Relaxed structures from a DFT study of these cases:
- atomic Si on the Pd(111) surface; 1.7 Si atoms/nm²
- subsurface interstitial Si under the Pd(111) surface; 1.7 Si atoms/nm²
- inward diffusion of Si at the Pd(111) surface; 1.7 Si atoms/nm²
- outward diffusion of Si at the Pd(111) surface; 1.7 Si atoms/nm²
- the transition state for diffusion of Si into the Pd(111) surface; 1.7 Si atoms/nm²

They can include metastable forms, forms that only their symmetry keeps from distorting, and reference structures, such as a clean host or a free molecule. Many lattices were held, and may come from another functional. Learned potentials proposed many of the starting structures, and made any amorphous part.

A slab (54 Pd and 1 Si atoms), relaxed in rev-vdW-DF2 with the first 18 atoms held:
55
Lattice="8.2915 0 0 -4.1457 7.1806 0 0 0 24.8" pbc="T T F"
Pd 0 1.596 5.5
Pd 2.764 1.596 5.5
Pd 5.528 1.596 5.5
Pd -1.382 3.989 5.5
Pd 1.382 3.989 5.5
Pd 4.146 3.989 5.5
Pd -2.764 6.383 5.5
Pd 0 6.383 5.5
Pd 2.764 6.383 5.5
Pd 1.382 0.798 7.757
Pd 4.146 0.798 7.757
Pd 6.91 0.798 7.757
Pd 0 3.191 7.757
Pd 2.764 3.191 7.757
Pd 5.528 3.191 7.757
Pd -1.382 5.585 7.757
Pd 1.382 5.585 7.757
Pd 4.146 5.585 7.757
Pd -0.001 0.002 9.994
Pd 2.764 0 10.006
Pd 5.526 0 10.006
Pd 1.382 2.393 10.007
Pd 4.145 2.392 10.006
Pd 6.909 2.393 10.007
Pd -2.762 4.786 9.994
Pd 0 4.787 10.007
Pd 2.761 4.786 9.994
Pd 4.145 3.989 12.242
Pd -2.766 6.381 12.242
Pd 2.763 6.382 12.242
Pd -0.001 1.592 12.256
Pd 2.764 1.594 12.265
Pd 5.525 1.594 12.265
Pd -1.385 3.99 12.256
Pd 1.384 3.99 12.256
Pd -0.001 6.384 12.265
Pd 1.376 0.793 14.508
Pd 4.144 0.797 14.525
Pd 6.911 0.793 14.508
Pd -0.002 3.19 14.507
Pd 2.763 3.195 14.509
Pd 5.524 3.195 14.508
Pd -1.389 5.582 14.508
Pd 1.385 5.582 14.509
Pd 4.144 5.584 14.495
Pd 1.428 2.364 16.801
Pd 4.144 2.396 16.792
Pd 6.859 2.364 16.8
Pd -0.002 4.84 16.801
Pd 2.77 4.79 16.773
Pd 5.517 4.79 16.773
Pd -1.388 7.176 16.791
Pd 1.383 7.176 16.791
Pd 4.143 7.169 16.773
Si -0.002 3.188 18.381

A slab (54 Pd and 1 Si atoms), relaxed in rev-vdW-DF2 with the first 18 atoms held:
55
Lattice="8.2915 0 0 -4.1457 7.1806 0 0 0 24.8" pbc="T T F"
Pd 0 1.596 5.5
Pd 2.764 1.596 5.5
Pd 5.528 1.596 5.5
Pd -1.382 3.989 5.5
Pd 1.382 3.989 5.5
Pd 4.146 3.989 5.5
Pd -2.764 6.383 5.5
Pd 0 6.383 5.5
Pd 2.764 6.383 5.5
Pd 1.382 0.798 7.757
Pd 4.146 0.798 7.757
Pd 6.91 0.798 7.757
Pd 0 3.191 7.757
Pd 2.764 3.191 7.757
Pd 5.528 3.191 7.757
Pd -1.382 5.585 7.757
Pd 1.382 5.585 7.757
Pd 4.146 5.585 7.757
Pd 0 0.003 10.009
Pd 2.764 0.001 10.007
Pd 5.527 0.001 10.007
Pd -1.38 2.393 10.009
Pd 1.38 2.393 10.009
Pd 4.145 2.393 9.994
Pd -2.763 4.788 9.993
Pd 0 4.788 10.007
Pd 2.763 4.788 9.994
Pd 4.146 3.991 12.23
Pd 0 1.597 12.276
Pd 2.765 1.597 12.256
Pd 5.526 1.597 12.256
Pd -1.383 3.992 12.256
Pd 1.382 3.992 12.256
Pd -2.763 6.383 12.256
Pd 0 6.384 12.262
Pd 2.762 6.383 12.256
Pd 1.384 0.799 14.519
Pd 4.147 0.802 14.51
Pd 6.909 0.799 14.52
Pd 0.001 3.196 14.519
Pd 2.769 3.196 14.499
Pd 5.525 3.196 14.498
Pd -1.382 5.587 14.51
Pd 1.384 5.587 14.51
Pd 4.147 5.583 14.499
Pd 1.417 2.417 16.82
Pd 4.148 2.397 16.778
Pd 6.879 2.416 16.82
Pd -2.761 4.791 16.778
Pd 0.002 4.803 16.779
Pd 2.766 4.791 16.778
Pd 4.148 7.147 16.822
Pd -1.369 7.177 16.778
Pd 1.372 7.177 16.779
Si 0.003 1.602 18.425

A slab (54 Pd and 1 Si atoms), relaxed in rev-vdW-DF2 with the first 18 atoms held:
55
Lattice="8.2915 0 0 -4.1457 7.1806 0 0 0 24.8" pbc="T T F"
Pd 0 1.596 5.5
Pd 2.764 1.596 5.5
Pd 5.528 1.596 5.5
Pd -1.382 3.989 5.5
Pd 1.382 3.989 5.5
Pd 4.146 3.989 5.5
Pd -2.764 6.383 5.5
Pd 0 6.383 5.5
Pd 2.764 6.383 5.5
Pd 1.382 0.798 7.757
Pd 4.146 0.798 7.757
Pd 6.91 0.798 7.757
Pd 0 3.191 7.757
Pd 2.764 3.191 7.757
Pd 5.528 3.191 7.757
Pd -1.382 5.585 7.757
Pd 1.382 5.585 7.757
Pd 4.146 5.585 7.757
Pd 0.002 0 9.999
Pd 2.763 0.001 10.008
Pd 5.526 0.002 10.005
Pd -1.383 2.396 10.005
Pd 1.388 2.391 9.982
Pd 4.145 2.394 10.008
Pd -2.764 4.788 10.009
Pd -0.002 4.788 10.005
Pd 2.765 4.786 9.999
Pd 0.016 1.605 12.236
Pd 1.383 3.974 12.237
Pd 2.766 6.383 12.242
Pd 2.773 1.592 12.269
Pd 5.519 1.598 12.267
Pd -1.38 3.989 12.269
Pd 4.142 3.993 12.264
Pd -2.767 6.386 12.264
Pd -0.005 6.391 12.267
Pd 1.386 0.812 14.521
Pd 6.937 0.834 14.47
Pd -0.028 3.209 14.543
Pd 2.754 3.182 14.522
Pd 5.506 3.206 14.522
Pd 1.366 5.546 14.471
Pd -1.405 5.597 14.522
Pd 4.14 5.589 14.52
Pd 4.182 0.778 14.617
Si 1.731 6.983 16.29
Pd 2.681 0.048 16.803
Pd 8.24 0.026 16.822
Pd 6.793 2.349 16.816
Pd 1.288 2.448 16.783
Pd 4.062 2.441 16.804
Pd 2.715 4.82 16.822
Pd 5.502 4.801 16.78
Pd -0.02 4.909 16.815
Pd 4.948 0.331 18.214

A slab (54 Pd and 1 Si atoms), relaxed in rev-vdW-DF2 with the first 18 atoms held:
55
Lattice="8.2915 0 0 -4.1457 7.1806 0 0 0 24.8" pbc="T T F"
Pd 0 1.596 5.5
Pd 2.764 1.596 5.5
Pd 5.528 1.596 5.5
Pd -1.382 3.989 5.5
Pd 1.382 3.989 5.5
Pd 4.146 3.989 5.5
Pd -2.764 6.383 5.5
Pd 0 6.383 5.5
Pd 2.764 6.383 5.5
Pd 1.382 0.798 7.757
Pd 4.146 0.798 7.757
Pd 6.91 0.798 7.757
Pd 0 3.191 7.757
Pd 2.764 3.191 7.757
Pd 5.528 3.191 7.757
Pd -1.382 5.585 7.757
Pd 1.382 5.585 7.757
Pd 4.146 5.585 7.757
Pd 2.764 0 9.992
Pd 5.548 0.017 9.993
Pd 8.272 0.017 9.994
Pd 1.356 2.402 9.992
Pd 4.172 2.402 9.992
Pd -0.005 4.761 9.993
Pd 5.533 4.761 9.993
Pd -1.382 2.393 10.053
Pd 2.764 4.787 10.053
Pd 2.764 1.735 12.171
Pd -2.881 6.314 12.176
Pd 0.12 6.313 12.175
Pd 0.002 1.594 12.349
Pd 5.527 1.594 12.35
Pd -1.381 3.99 12.348
Pd 1.373 3.984 12.344
Pd 4.156 3.984 12.343
Pd 2.765 6.392 12.344
Si 2.767 0.005 13.563
Pd 6.911 0.773 14.637
Pd 0.021 3.202 14.635
Pd 2.765 3.182 14.644
Pd 5.509 3.202 14.636
Pd 1.378 5.586 14.645
Pd 4.153 5.587 14.644
Pd 1.239 0.879 14.897
Pd 4.292 0.879 14.9
Pd -1.38 5.42 14.892
Pd -1.38 2.393 16.88
Pd 2.766 4.787 16.894
Pd 1.394 2.433 17.06
Pd 4.138 2.433 17.062
Pd 0.04 4.776 17.058
Pd 5.491 4.776 17.058
Pd -1.381 7.18 17.057
Pd 1.413 7.151 17.064
Pd 4.118 7.152 17.062

A slab (54 Pd and 1 Si atoms), relaxed in rev-vdW-DF2 with the first 18 atoms held:
55
Lattice="8.2915 0 0 -4.1457 7.1806 0 0 0 24.8" pbc="T T F"
Pd 0 1.596 5.5
Pd 2.764 1.596 5.5
Pd 5.528 1.596 5.5
Pd -1.382 3.989 5.5
Pd 1.382 3.989 5.5
Pd 4.146 3.989 5.5
Pd -2.764 6.383 5.5
Pd 0 6.383 5.5
Pd 2.764 6.383 5.5
Pd 1.382 0.798 7.757
Pd 4.146 0.798 7.757
Pd 6.91 0.798 7.757
Pd 0 3.191 7.757
Pd 2.764 3.191 7.757
Pd 5.528 3.191 7.757
Pd -1.382 5.585 7.757
Pd 1.382 5.585 7.757
Pd 4.146 5.585 7.757
Pd -1.382 2.396 10.018
Pd 1.375 2.397 9.978
Pd 4.158 2.393 10.002
Pd -2.756 4.782 10.016
Pd -0.003 4.785 10.017
Pd 2.768 4.781 10.001
Pd -4.139 7.179 10.001
Pd -1.376 7.17 10.002
Pd 1.383 7.179 10.013
Pd 2.744 1.607 12.206
Pd 2.791 6.367 12.239
Pd 0.017 1.601 12.25
Pd 5.521 1.575 12.31
Pd -1.378 3.986 12.318
Pd 1.386 3.972 12.252
Pd 4.161 3.981 12.271
Pd -2.75 6.373 12.27
Pd 0.015 6.396 12.306
Si 3.909 0.923 14.145
Pd 7.001 0.789 14.458
Pd 1.436 5.515 14.458
Pd 4.192 5.559 14.507
Pd 1.446 0.799 14.557
Pd 2.798 3.135 14.557
Pd 5.498 3.101 14.577
Pd -0.015 3.202 14.566
Pd -1.318 5.659 14.575
Pd 5.016 0.303 16.062
Pd 8.196 0.041 16.767
Pd 1.283 2.456 16.83
Pd 5.494 4.811 16.785
Pd 2.684 4.858 16.766
Pd 2.582 0.052 16.929
Pd 6.817 2.377 16.855
Pd 4.015 2.535 16.931
Pd -0.028 4.884 16.854
Pd 1.954 6.858 18.31

A slab (54 Pd and 1 Si atoms), relaxed in rev-vdW-DF2 with the first 18 atoms held:
55
Lattice="8.2915 0 0 -4.1457 7.1806 0 0 0 24.8" pbc="T T F"
Pd 0 1.596 5.5
Pd 2.764 1.596 5.5
Pd 5.528 1.596 5.5
Pd -1.382 3.989 5.5
Pd 1.382 3.989 5.5
Pd 4.146 3.989 5.5
Pd -2.764 6.383 5.5
Pd 0 6.383 5.5
Pd 2.764 6.383 5.5
Pd 1.382 0.798 7.757
Pd 4.146 0.798 7.757
Pd 6.91 0.798 7.757
Pd 0 3.191 7.757
Pd 2.764 3.191 7.757
Pd 5.528 3.191 7.757
Pd -1.382 5.585 7.757
Pd 1.382 5.585 7.757
Pd 4.146 5.585 7.757
Pd 1.374 2.395 9.978
Pd 4.156 2.392 10.003
Pd 6.908 2.395 10.018
Pd -2.757 4.781 10.016
Pd -0.003 4.783 10.017
Pd 2.767 4.78 10.001
Pd -4.14 7.178 10.001
Pd -1.377 7.169 10.002
Pd 1.382 7.179 10.013
Pd 0.016 1.601 12.249
Pd 2.743 1.603 12.208
Pd 2.79 6.365 12.238
Pd 5.517 1.573 12.311
Pd -1.381 3.984 12.318
Pd 1.385 3.97 12.252
Pd 4.158 3.98 12.27
Pd -2.751 6.372 12.271
Pd 0.014 6.392 12.305
Si 3.898 0.898 14.149
Pd 7 0.79 14.453
Pd 1.435 5.516 14.461
Pd 4.19 5.559 14.507
Pd 1.436 0.793 14.564
Pd 2.796 3.123 14.551
Pd 5.493 3.102 14.572
Pd -0.014 3.203 14.565
Pd -1.317 5.656 14.579
Pd 5.029 0.312 16.069
Pd 2.691 4.822 16.745
Pd 8.152 0.031 16.787
Pd 1.274 2.439 16.832
Pd 6.816 2.393 16.842
Pd 5.487 4.811 16.785
Pd 2.578 0.044 16.925
Pd 4.011 2.524 16.934
Pd -0.023 4.882 16.868
Pd 1.855 6.707 18.315
